Calculated properties

When InSb2S4Cl (space group C2/m) is calculated with r²SCAN+rVV10, the hole density of states mass is 2.0 m_e, the effective density of valence states at 300 K is 7.3e+19 per cm³ and the distance to the next valence band is 0.07 eV.